Calculated properties

1. hydroxylated wz-ZnO(0001) (5.6 μ-OH nm⁻²), surface Zn atom (bonded to H and 3 O; 1.0 Å below the adsorbate-free surface's top heavy atom) beside reacted SiHMe3 (split into C3H9Si (on O) and H (on Zn)), areal coverage of 0.92 per square nanometer: PBEsol ΔSCF on r2SCAN+rVV10 geometries (remark: its lab check passed, but had no case like this; the slab has an unscreened polarization field; the slab's own field lowers the top's lines by roughly 0.2 eV against the substrate's; other products may be lower) core-level Zn 2p3/2 binding-energy shift (relative to the substrate's own line) -0.07 eV
2. diamond-cubic germanium, As–vacancy defect pair (As_Ge–Va_Ge), at the measured lattice, charge 0, spin 1/2, about Cs symmetry, nucleus: Ge with 4 Ge at 2.44 to 2.49 Å, 5.85 Å from the atom with the most spin, mean of 2 alike: DD-PBE0 on HSE06 geometries (remark: probably depends on the cell's size; sensitive to the k-mesh; rough, as it's sensitive to the k-mesh; the isotropic part lacks core polarization) isotropic ⁷³Ge hyperfine coupling a -7.64 MHz, axial ⁷³Ge hyperfine coupling b (A∥ = a + 2b) -2.05 MHz
3. parallel-stacked MgCl₂ on top of HfS₂, halfway from AbC AbC to AbC BcA stacking, stacking sequence read from the bottom up, capital letters denote anions, lattice-matched by strain: LDA (remark: not checked against measurements) energy relative to AbC AbC stacking 15.33 meV per unit cell, interlayer spacing between the facing atomic planes 3.067 Å, electrostatic potential step (vacuum above minus below) 105.9 mV
4. cubic Sc2O3 (space group Ia-3), Al on Sc's site next to a vacancy of O, charge +2, on the Sc site with 6 O at 2.08 to 2.16 Å: r2SCAN (remark: such values missed their lab check) initial-state O 1s binding-energy shift from the perfect crystal (mean over 2 atoms 1.8 Å from the defect's centre) 0.62 eV, initial-state O 1s binding-energy shift from the perfect crystal (one atom 2.3 Å from the defect's centre) 0.45 eV, initial-state O 1s binding-energy shift from the perfect crystal (one atom 2.5 Å from the defect's centre) 0.36 eV, initial-state O 1s binding-energy shift from the perfect crystal (one atom 2.8 Å from the defect's centre) 0.47 eV, initial-state O 1s binding-energy shift from the perfect crystal (one atom 3.1 Å from the defect's centre) 0.57 eV, initial-state O 1s binding-energy shift from the perfect crystal (one atom 3.2 Å from the defect's centre) 0.76 eV
5. aqueous conversion of [As(H2PO4)2(OH)4]⁻ (octahedral, singlet, ligand bound by 2 phosphoryl O, protonated at phosphoryl O ×4) to [As(HPO4)(H2PO4)(OH)3]⁻ (trigonal bipyramidal, singlet, ligand bound by 2 phosphoryl O, protonated at phosphoryl O ×3), balanced by liquid water; ligand, in any protonation state: phosphate: ωB97M-V/SMD//B3LYP-D4 with no outer waters (remark: not checked against measurements) standard Gibbs energy change at 25 °C 15.6 kJ/mol
6. oxygen vacancy near the Si₄O₅N₂/Si(001) interface, 4.7 Å into the a-Si₄O₅N₂ from interface 1: HSE06 (remark: one site in one model; the defect moves or rebonds away from this site; its rebonding leaves an atom further out short of a bond; this method missed its lab check) transition level above valence band of Si (+1/0) 0.42 eV
7. individual Mo adatom on top of the second pseudomorphic Mo layer on Ru(0001): transition-state theory on r2SCAN+rVV10 (remark: not checked against measurements; the search for paths was incomplete; a lower route may have been missed; the adatom is partly embedded, or the surface buckles under it; probably depends on the cell's size; the added element's arrangement is assumed; the prefactor is assumed, and may be tenfold off) rate per path of hopping in the easiest direction (25 °C) 330000 s⁻¹, rate per path of hopping in the easiest direction (100 °C) 1.2e+07 s⁻¹, rate per path of hopping in the easiest direction (250 °C) 7.9e+08 s⁻¹, rate per path of hopping in the easiest direction (400 °C) 8.5e+09 s⁻¹
8. vacuum-separated Hf₀.₅Zr₀.₅O₂ (011) slab containing 8 cation layers and constructed from the monoclinic structure (space group P21/c), interleaved Hf and Zr planes, each face modified by 3 replacement(s) of one O with 2 F per 38 Å² cell: one-shot HSE06 on r2SCAN+rVV10 orbitals and geometries (remark: not checked against measurements; the k-mesh can miss a band edge) electron affinity (from the bulk band edge, mean of both faces) 5.03 eV
9. the aqueous cleavage of the Al-N bond of AlCl2(H2O)-NHAl(OH)2(H2O) (a cluster model of AlN) by H2O2 (keeping its O-O bond), 3 further explicit waters, etchant at 1 mol/L, a path on which the metal first binds the new group: PBE0-D3(BJ)/SMD//B3LYP-D4 (remark: this method missed its lab check; the change with temperature is unreliable; the metal has fewer neighbors than in many solids, so may react far more easily than its film; the metal may hold too few waters; ωB97M-V's barriers on metals are below measured ones; forms with a further bridge, which can be much lower, were left out) log10 of the Eyring rate per bond in s⁻¹ (80 °C, 1 mol/L of etchant) 0.7
10. reaction Al(C2H5)2(dmap)* → Al(C2H5)2* + dmap* on Al/Cu-terminated θ-CuAl2(101), dmap: 1-dimethylamino-2-propoxide: rev-vdW-DF2 (remark: this method missed its lab check) activation barrier from the adsorbed reactant 0.69 eV, energy of the transition state relative to the gas-phase reactant -0.91 eV
11. indium(III) nitride (space group P6₃mc, No. 186), decohesion between adjacent (101̄0) planes, wurtzite-type, cleavage plane between layers spaced 2.05 Å apart, exposing indium and nitrogen on each face: r2SCAN (remark: on a k-mesh that may miss the band edges) theoretical band gap (at a rigid opening of 1.4 Å) 0.00 eV, theoretical band gap (at a rigid opening of 1.9 Å) 0.00 eV, theoretical band gap (at a rigid opening of 2.6 Å) 0.00 eV, theoretical band gap (at a rigid opening of 3.6 Å) 0.00 eV
12. a shorted capacitor of polar (Pca21) ZrO2 (111) between Ru(0001) electrodes, 6 cation planes thick, hcp Ru strained to fit the film, abrupt single-domain model, polarization counted from cubic fluorite, with 1/2 N added for each outermost cation at its top interface: LDA on r2SCAN+rVV10 geometries (remark: not checked against measurements; such voltages were far off in lab checks, mostly with the wrong sign) built-in voltage (top electron barrier minus bottom, at zero displacement field) 0.16 V
13. Si(CH₃)(OH)₂–OSi(OH)₃ + H₂PO₄⁻(aq) (Si–O cleavage, low-k SiCOH cluster model), plus 3 explicit H2O, etchant conc. 1 M, proceeding associatively: PBE0-D3(BJ)/SMD//B3LYP-D4 (remark: this method missed its lab check; the change with temperature is unreliable) log10 of the Eyring rate per bond in s⁻¹ (80 °C, 1 mol/L of etchant) 0.0, log10 of the Eyring rate per bond in s⁻¹ (160 °C, 1 mol/L of etchant) 1.3
14. half a monolayer of O in threefold-hollow sites on Mo(110), 2×1, band of the in-plane vibration of H bonded to three Mo (mixed with the up-and-down vibration of H bonded to three Mo; the higher in wavenumber of 2 such; one mode per cell) at the reacting site after the step H2O → OH* + H* (H2O dissociates at a bond to H), simulation cell of 1.1 nm²: r2SCAN+rVV10 (remark: such values missed their lab check in r2SCAN+rVV10; the product may have lower forms) harmonic wavenumber 858 cm-1, harmonic wavenumber with D in place of H 608 cm-1
15. monoclinic hafnia, N–Cu defect pair (N_O–Cuᵢ), charge -1, spin 1/2, on the O site with 4 Hf at a mean 2.20 Å, about C1 symmetry, nucleus: Hf with 7 O at 2.07 to 2.29 Å and 1 Cu at 2.68 Å, 2.68 Å from the atom with the most spin: PBEsol on HSE06 geometries (remark: hardly checked against measurements for such a metal; this charge is never the stable one; the orbital term is left out, and may be large; the isotropic part lacks core polarization) isotropic ¹⁷⁷Hf hyperfine coupling a 34.0 MHz, axial ¹⁷⁷Hf hyperfine coupling b (A∥ = a + 2b) 7.69 MHz
16. rhodium metal (space group Fm3̄m, No. 225), cleavage along a (111) plane doped with In at Rh sites, Γ_In = 4.0 nm⁻² (1 per 4 primitive 2D cells), cell charge q = 0, cleaved between atomic planes spaced by 2.19 Å: r2SCAN (remark: not checked against measurements; r2SCAN probably overstates the clean faces' magnetism) relaxed work of separation (both faces together) 3.81 J/m²